First-principles data

formula & case & functional & mean bond length from Ce to the ligand's phosphoryl O [Å] & mean bond length from Ce to water [Å] & number of hydrogen bonds donated to the outer waters & number of hydrogen bonds accepted from the outer waters \\
\hline
aqueous [Ce(H2PO4)(H2O)7]²⁺ & square antiprismatic, doublet, ligand bound by 1 phosphoryl O, protonated at phosphoryl O ×2; ligand, in any protonation state: phosphate & B3LYP-D4/C-PCM with 12 explicit outer waters & 2.413 & 2.594 & 13 & 5 \\